First-principles data

* V4Pd3 (P6/mmm): DFT-PBEsol formation energy from the elements -0.02 eV atom⁻¹
* tetragonal ordered In0.4Al0.6N (I-4m2), C_{N} (site 3 of 3), 1 out of 25: AM05 total spin moment per cell 1.002 Bohr magnetons, largest atomic spin magnetic moment 0.250 Bohr magnetons
* tetragonal TaW6 (I4/mmm): hybrid DFT (HSE06) calculated energy band gap 0.00 eV
* trigonal NbVInC (P-3m1): HSE12 density of states N(E) averaged over approximately EF ± 0.4 eV 0.359 states/eV per atom
* triclinic Na4CoO4 (P-1), N_{O} (site 4 of 4), 1 out of 16: DFT-PBEsol (remark: not the ground state; doubtful: two programs disagree under PBEsol) total spin moment per cell 19 Bohr magnetons
* orthorhombic Pd7SnP2(110) surface (Fmmm), 7.9 Å thick film: BEEF-vdW (remark: doubtful: it includes the strain energy of another functional's geometry) specific surface energy 1.05 J m⁻²
* CsCrSe2 (R-3m), (11-20) surface, 9.6 Å film: hybrid DFT (HSE06) EA 2.60 eV
* YNiF5 (C2/c): r2SCAN-L (remark: not the ground state) largest atomic spin magnetic moment 1.746 Bohr magnetons